Calculated properties

Calculations on an S atom (bonded to H and C, and to Ir of the surface) of intact adsorbed BuSH on pristine iridium (111) substrate (θ = 0.98 nm⁻²) with r2SCAN ΔSCF on r2SCAN+rVV10 geometries (remark: its lab check passed, but had no case like this) yield a core-level S 2p3/2 binding energy (from the Fermi level, calibrated to one measured line) of 163.59 eV. With r2SCAN ΔSCF on r2SCAN+rVV10 geometries, we obtain for an S atom (bonded to C, and to Si of the surface) of intact adsorbed COS on adsorbate-free Si(100) with buckled Si-Si dimers in a p(2×2) arrangement (θ = 0.85 nm⁻²) (remark: its lab check passed, but had no case like this; partly dissociated, with a bond stretched by over 18%) a core-level S 2p3/2 binding energy (from the vacuum level of the adsorbate-free surface, calibrated to one measured line) of 166.76 eV. With RPBE ΔSCF on r2SCAN+rVV10 geometries, we obtain for an S atom (bonded to H and C, and to 2 Mo of the surface) of intact adsorbed EtSH on pristine molybdenum (110) substrate (θ = 0.89 nm⁻²) (remark: its lab check passed, but had no case like this; at best metastable, as a reacted form is lower) a core-level S 2p3/2 binding energy (from the Fermi level, calibrated to one measured line) of 164.00 eV. Calculations on an S atom (bonded to H and C, and to 2 Ru of the surface) of intact adsorbed MeSH on pristine ruthenium (0001) substrate (θ = 0.99 nm⁻²) with r2SCAN ΔSCF on r2SCAN+rVV10 geometries (remark: its lab check passed, but had no case like this; at best metastable, as a reacted form is lower) yield a core-level S 2p3/2 binding energy (from the Fermi level, calibrated to one measured line) of 164.16 eV. With r2SCAN ΔSCF on r2SCAN+rVV10 geometries, we obtain for a surface S atom (bonded to H and Zn, and to Hf of the adsorbate; 0.1 Å below the adsorbate-free surface's top heavy atom) beside the adsorbed product of the step S-H* + Hf(NMe2)4 → S-Hf(NMe2)3* + HNMe2 on zinc-blende ZnS(110), with one H2S for each top Zn, a third of them split into SH and H (θ = 0.82 nm⁻²) (remark: its lab check passed, but had no case like this; the surface is metastable, as it has a lower form; the product may have lower forms) a core-level S 2p3/2 binding energy (from the vacuum level of the adsorbate-free surface, calibrated to one measured line) of 167.19 eV, a core-level S 2p3/2 binding-energy shift (relative to the substrate's own line) of 0.82 eV, an initial-state part of the S 2p3/2 shift (relative to the substrate's own line) of 0.11 eV and a final-state (screening) part of the S 2p3/2 shift (relative to the substrate's own line) of 0.71 eV. With HSE06 ΔSCF on r2SCAN+rVV10 geometries, we obtain for an S atom (bonded to H and C, and to Hf of the surface; donating an H bond to O) of intact adsorbed EtSH on hydroxylated (-111) surface of monoclinic HfO2 with 2.3 terminal and 2.3 bridging OH groups per nm² (θ = 0.76 nm⁻²) (remark: its lab check passed, but had no case like this) a core-level S 2p3/2 binding energy (from the vacuum level of the adsorbate-free surface, calibrated to one measured line) of 168.24 eV. With PBEsol ΔSCF on r2SCAN+rVV10 geometries, we obtain for an S atom (bonded to H and C, and to Al of the surface) of intact adsorbed EtSH on amorphous Al2O3 with 7.2 F per nm² (coverage 0.90 per nm²) (remark: its lab check passed, but had no case like this; one small patch, and a learned potential made the glass; the surface is metastable, as it has a lower form; a bond of the surface opens) a core-level S 2p3/2 binding energy (from the vacuum level of the adsorbate-free surface, calibrated to one measured line) of 170.48 eV. With PBEsol ΔSCF on r2SCAN+rVV10 geometries, we obtain for an S atom (bonded to H, and to 3 Cu of the surface) of intact adsorbed SH on pristine copper (111) substrate (θ = 1.14 nm⁻²) a core-level S 2p3/2 binding energy (from the Fermi level, calibrated to one measured line) of 162.05 eV. Calculations on an S atom (in CH3O3S; bonded to 3 O and C) of reacted MeSO3H (split into CH3O3S (on Si) and H (on O)) on dried amorphous SiO2, with strained, exposed Si and 1.4 free OH per nm² (coverage 0.69 per nm²) with r2SCAN ΔSCF on r2SCAN+rVV10 geometries (remark: its lab check passed, but had no case like this; one small patch, and a learned potential made the glass; the surface is metastable, as it has a lower form; other products may be lower) yield a core-level S 2p3/2 binding energy (from the vacuum level of the adsorbate-free surface, calibrated to one measured line) of 174.91 eV. With PBEsol ΔSCF on r2SCAN+rVV10 geometries, we obtain for an S atom (bonded to H and C, and to Zr of the surface; donating an H bond to O) of intact adsorbed EtSH on clean monoclinic ZrO2(-111) surface (θ = 0.75 nm⁻²) (remark: its lab check passed, but had no case like this) a core-level S 2p3/2 binding energy (from the vacuum level of the adsorbate-free surface, calibrated to one measured line) of 168.31 eV.